DFT results

We ran r2SCAN meta-GGA on neutral Vac_{O} in Rh8CdNa3O16 (Pm, no. 6) (oxygen chemical potential at its upper limit) and found that its formation energy is 2.67 eV. We ran r2SCAN meta-GGA on neutral Vac_{Sr} in Sr3OTe2 (Pnma, no. 62) (strontium chemical potential at its upper limit) and found that its formation energy is 6.12 eV. We ran r2SCAN meta-GGA on the (110) surface of RhPrSi2 (Cmcm, no. 63) and found that its work function is 3.04 eV. When ordered Mg0.4Cd0.6Se (Cmc21, no. 36) is calculated with r2SCAN+rVV10, the formation energy is -1.02 eV/atom. We ran r2SCAN meta-GGA on ZnGd3O (Pm-3m, no. 221) and found that its volume is 21.8 Å³/atom. When the (001) surface of TcSr2O4 (I4/mmm, no. 139) is calculated with r2SCAN meta-GGA, the surface energy is 0.81 J/m2. When CrGaO3 (C2/c, no. 15) is calculated with r2SCAN meta-GGA, the elongation of the equilibrium shape is 1, the flatness of the equilibrium shape is 1.378, the share of the equilibrium shape on its main form of face is 24 %, the mean surface energy of the equilibrium shape is 1.55 J/m², the formation energy of a 5 nm particle is -2.119 eV per atom and the sphericity of the equilibrium shape is 0.92. When MnK3O3 (P21/c, no. 14) is calculated with r2SCAN+U, the shear modulus is 19 GPa and the Young's modulus is 49 GPa. We ran r2SCAN+rVV10 on Ti3Sn2O10 (P42/mnm) and found that its shear modulus is 109 GPa and its Young's modulus is 282 GPa. We ran r2SCAN+rVV10 on Zr3Y2Si4 (P41212, no. 92) and found that its bulk modulus is 118 GPa. When Pt(CH5N)2(C5H6ON3)2·4H2O (P-1, no. 2) is calculated with HSE06 hybrid DFT, the calculated least direct gap is 3.73 eV and the calculated band gap with spin-orbit coupling is 3.54 eV. When MoCa2O4 (Pbca, no. 61) is calculated with r2SCAN+U, the bulk modulus is 142 GPa. We ran r2SCAN meta-GGA on ZrIr2In7 (I4/mmm) and found that its formation energy is -0.32 eV/atom. We ran DFT (PBEsol) on Cr7Nb6 (R-3m, no. 166) and found that its shear modulus is 59 GPa and its Young's modulus is 163 GPa. We ran HSE06, as a correction to r2SCAN+rVV10 on the (110) surface of GaLa3O6 (Cmc21, no. 36) and found that its ionisation energy by HSE06 is 5.70 eV and its electron affinity by HSE06 is 0.19 eV. When Bi4Ba3Li4 (Immm, no. 71) is calculated with r2SCAN+rVV10, the formation energy is -0.95 eV/atom. When the (010) surface of NbTe3 (Cmcm, no. 63) is calculated with r2SCAN+rVV10, the surface energy is 0.25 J/m2. When the (110) surface of In2Ge2O7 (Fd-3m) is calculated with r2SCAN meta-GGA (remark: may be polar), the surface energy is 1.66 J/m2. When NaSc4S5 (Immm) is calculated with r2SCAN meta-GGA, the formation energy is -2.06 eV/atom. When OsSn7Ga16O32 (Cm, no. 8) is calculated with HSE06 hybrid DFT, the calculated band gap is 1.79 eV. When BaNb4O11 (P6322) is calculated with HSE06 hybrid DFT, the formation energy is -2.84 eV/atom. We ran r2SCAN+rVV10 on GaInAg2S4 (I-4, no. 82) and found that its density is 4.83 g/cm³, its energy above competing phases is 0 meV/atom and its cohesive energy is 3.63 eV/atom. We ran r2SCAN+rVV10 on BaZnS2 (Pnma) and found that its calculated least direct gap is 2.19 eV. We ran r2SCAN meta-GGA on the (110) surface of SrNiGe2 (Cmcm) (remark: on (110), C next to Sr, H to Ge and Sr) and found that its barrier to splitting adsorbed CH4 in r2SCAN is 1.23 eV, its barrier to splitting gaseous CH4 in r2SCAN is 1.062 eV, its energy of CH4's fragments side by side in r2SCAN is 0.80 eV and its transition-state energy for splitting CH4 in r2SCAN is 1.06 eV.